scandium sesquitelluride (Sc₂Te₃) in Immm, #71, (010)-oriented surface, 17.3 Å thin film; r2SCAN+SOC (remark: doubtful: it includes the strain energy of another functional's geometry); γ_surf 0.29 J/m^2